DFT results

trigonal Mg$_3$SbAs (space group P3m1) by HSE06 => theoretical bandgap 1.02 eV
orthorhombic LiSrSb (space group Pnma) by HSE06 => theoretical bandgap 1.20 eV
cubic Eu$_3$TlC (space group Pm-3m) by r²SCAN => theoretical bandgap 0.00 eV
KCuVSe3 (space group Cmcm) by HSE06 => theoretical bandgap 0.00 eV